First-principles data

amorphous mixed oxide of indium, gallium and zinc in the atomic proportions 1:4:1, O atom (bonded to 3 Ga; 3.62 Å from the defect) at interstitial H (charge +1; as a hydroxyl; nearest metals In at 2.4 Å, Ga at 2.5 Å, Ga at 2.6 Å, Ga at 2.8 Å and Ga at 3.0 Å) by r2SCAN (remark: not checked against measurements; a learned potential made the glass; without the cell's charged background, about 0.2 eV higher per unit of positive charge; with the core hole its sign may differ) => ΔE_B(O 1s, initial state) with respect to the pristine-film O average 0.25 eV, O 1s BE shift (initial state only, same atom, defective minus pristine) 0.09 eV